{"formula": "Pb2ZrTiO6", "sg": "R3m", "case": "Pt on Pb's site, on the 3a site with 9 O neighbours at a mean 2.77 Å", "xc": "DFT (r2SCAN)", "shortest Pt–O separation, defect charge 0 [angstrom]": 2.04, "Pt dopant offset from the lattice site at q = 0 [angstrom]": 1.52}
{"formula": "HfZrO4", "sg": "P-1", "case": "interstitial Pt, an ordered alloy", "xc": "hybrid DFT (HSE06)", "shortest Pt–O separation, defect charge +4 [angstrom]": 1.97, "shortest Pt–O separation, defect charge +2 [angstrom]": 1.99, "shortest Pt–O separation, defect charge 0 [angstrom]": 1.98, "shortest Pt–O separation, defect charge -2 [angstrom]": 2.17}